Within PBEsol, monoclinic Al3GaN3P (Cm, No. 8) (biaxially strained by -3% in the (010) plane) is found to have a calculated minimum direct band gap of 0.466 eV.
Within LDA, trigonal GaCu2ScO4 (P-3m1, No. 164) (+2.25% equibiaxial strain in (0001), other strain components zero) is found to have a calculated minimum direct band gap of 1.264 eV.